Crystal & Space group & Case & Functional & Result & measured \\
\hline
YIrZn & P31m & Sc substituting for Y, 1 in 9 & PBEsol & lattice constant a 7.004 Å; lattice constant c 3.867 Å; mean distance from the doped site to its 11 nearest neighbours 2.966 Å; change in volume per atom -1.204 % & - \\
Sc6CuTe2 & P-62m & - & r2SCAN & lattice constant a 7.768 Å; lattice constant c 3.776 Å & - \\
ordered Sn₀.₇₅Ge₀.₂₅O₂ & Pmmm, No. 47 & - & r2SCAN & lattice constant a 3.133 Å; lattice constant b 6.595 Å; lattice constant c 6.663 Å & - \\
ordered In₀.₃₇₅Ga₀.₁₂₅Al₀.₅P & P3m1, No. 156 & - & r2SCAN & lattice constant a 3.971 Å; lattice constant c 26.23 Å & - \\
Al5 Mo1 & P6₃22, No. 182 & Li_Al (site 2 of 3), 2.5% Li-doped & r2SCAN & lattice constant a 4.873 Å; lattice constant c 8.827 Å; mean distance from the doped site to its 12 nearest neighbours 2.763 Å; change in volume per atom -0.040 % & - \\
B1 C1 Co1 Zr1 & P4/nmm, No. 129 & - & r2SCAN & lattice constant a 3.374 Å; lattice constant c 7.405 Å; density 6.816 g/cm³; mean distance to the nearest neighbour 1.841 Å; shortest distance between two atoms 1.564 Å & - \\
Sc2Ni2O7 & Fd-3m & Dy substituting for Sc, 1 in 8 & PBEsol & lattice constant a 9.466 Å; mean distance from the doped site to its 8 nearest neighbours 2.281 Å; change in volume per atom 1.339 % & - \\
Al1 As6 Ga2 In3 & Pmm2, No. 25 & Zn_Ga, 1 out of 4 & r2SCAN & lattice constant a 4.150 Å; lattice constant b 12.38 Å; lattice constant c 5.941 Å; mean distance from the doped site to its 4 nearest neighbours 2.465 Å; change in volume per atom -0.239 % & - \\
Al3B2As5 & Cm & - & r2SCAN & lattice constant a 6.591 Å; lattice constant b 18.71 Å; lattice constant c 3.724 Å & - \\
FeC₆N₆H₈O₂ & C2/m, No. 12 & - & r2SCAN+rVV10 & lattice constant a 11.93 Å; lattice constant b 7.385 Å; lattice constant c 6.341 Å & - \\
GaSb-I & - & C_Ga, 1 out of 16 & r2SCAN & lattice constant a 6.080 Å; mean distance from the doped site to its 4 nearest neighbours 2.330 Å; change in volume per atom -2.525 % & - \\
Ni1 Pd2 Sn4 & R-3m, No. 166 & - & r2SCAN & lattice constant a 4.210 Å; lattice constant c 27.67 Å; density 8.755 g/cm³; mean distance to the nearest neighbour 2.641 Å; shortest distance between two atoms 2.598 Å & - \\
Cu3 O4 Ti1 & Cm, No. 8 & - & r2SCAN & lattice constant a 11.72 Å; lattice constant b 2.949 Å; lattice constant c 7.263 Å; density 5.052 g/cm³; mean distance to the nearest neighbour 1.822 Å; β of the conventional cell 127.6 ° & - \\
Sb10 Se3 & R-3m, No. 166 & Br_Se (6-fold site), 1 out of 12 & r2SCAN+D3(BJ) & lattice constant a 4.247 Å; lattice constant c 73.65 Å; mean distance from the doped site to its 6 nearest neighbours 3.114 Å; change in volume per atom 0.650 % & - \\
As1 Bi2 Sn1 & C2/m, No. 12 & - & r2SCAN & lattice constant a 7.614 Å; lattice constant b 4.332 Å; lattice constant c 7.470 Å; density 8.716 g/cm³; mean distance to the nearest neighbour 3.040 Å; mean distance from As to its 6 nearest neighbours 3.019 Å & - \\
tetragonal PbTiO3 & P4mm & Mg substituting for Ti, 1 in 8 & r2SCAN & lattice constant a 3.816 Å; lattice constant c 4.568 Å; mean distance from the doped site to its 5 nearest neighbours 2.039 Å; change in volume per atom 0.452 % & - \\
TiV6Mo5 & Cmmm & - & r2SCAN & lattice constant a 4.321 Å; lattice constant b 13.04 Å; lattice constant c 6.126 Å; density 8.015 g/cm³; mean distance to the nearest neighbour 2.633 Å; shortest distance between two atoms 2.623 Å & - \\
hexagonal close-packed Ni & - & Sn_Ni, 1 out of 36 & r2SCAN & lattice constant a 2.464 Å; lattice constant c 4.097 Å; mean distance from the doped site to its 12 nearest neighbours 2.546 Å; change in volume per atom 2.297 % & - \\
ordered CdS₀.₅Se₀.₅ & I2₁2₁2₁, No. 24 & - & r2SCAN & lattice constant a 6.007 Å; lattice constant b 6.008 Å; lattice constant c 23.99 Å & - \\
FeCo3 & P-3m1 & - & PBEsol & lattice constant a 2.450 Å; lattice constant c 15.70 Å & - \\
Au1 F2 & Cmce, No. 64 & - & r2SCAN+D3(BJ) & lattice constant a 5.954 Å; lattice constant b 5.890 Å; lattice constant c 5.199 Å & - \\
Al1 Nb1 Ni1 Ru1 & F-43m, No. 216 & Au_Ru, 1 out of 8 & r2SCAN & lattice constant a 6.104 Å; mean distance from the doped site to its 8 nearest neighbours 2.687 Å; change in volume per atom 1.214 % & - \\
rhombohedral BaTiO₃ & - & Cr_Ti, 11.1% Cr-doped & r2SCAN & lattice constant a 5.666 Å; lattice constant c 6.970 Å; mean distance from the doped site to its 6 nearest neighbours 1.981 Å; change in volume per atom -0.827 % & - \\
Ag1 Cs1 K1 Sb1 & P2₁/m, No. 11 & Si_Sb, 1 out of 8 & HSE06 & lattice constant a 6.552 Å; lattice constant b 6.495 Å; lattice constant c 7.514 Å; mean distance from the doped site to its 2 nearest neighbours 2.500 Å; change in volume per atom -0.953 % & - \\
Au1 Ba1 Mg1 Zn1 & R3m, No. 160 & - & r2SCAN & lattice constant a 4.704 Å; lattice constant c 17.16 Å; density 6.423 g/cm³; mean distance to the nearest neighbour 2.877 Å; shortest distance between two atoms 2.731 Å & - \\
Co8 Fe1 & I4/mmm, No. 139 & - & PBEsol & lattice constant a 7.385 Å; lattice constant c 3.474 Å; density 9.245 g/cm³; mean distance to the nearest neighbour 2.430 Å; shortest distance between two atoms 2.423 Å & - \\
ordered Sn₀.₅Ge₀.₅Se₀.₂₅Te₀.₇₅ & R3m, No. 160 & - & r2SCAN & lattice constant a 4.268 Å; lattice constant c 44.64 Å & - \\
Hf3 O8 W1 & P2, No. 3 & - & r2SCAN & lattice constant a 4.837 Å; lattice constant b 5.744 Å; lattice constant c 5.214 Å & - \\
TaNb6Ru7 & P-1 & W substituting for Nb (8-fold site), 1 in 12 & r2SCAN & lattice constant a 4.375 Å; lattice constant b 5.454 Å; lattice constant c 9.536 Å; mean distance from the doped site to its 8 nearest neighbours 2.650 Å; change in volume per atom -0.379 % & - \\
Al7 As1 P3 Sb3 & R3m, No. 160 & N_P (site 2 of 3), 1 out of 9 & r2SCAN & lattice constant a 4.061 Å; lattice constant c 70.11 Å; mean distance from the doped site to its 4 nearest neighbours 2.057 Å; change in volume per atom -2.657 % & - \\
5H-CaAlSi & - & - & r2SCAN & lattice constant a 4.189 Å; lattice constant c 21.94 Å & - \\
Chevrel phase CeMo₆Se₈ & - & - & PBEsol & lattice constant a 9.307 Å; lattice constant c 11.86 Å & a = 9.49, c = 11.98 Å (rhombohedral, hexagonal axes) \\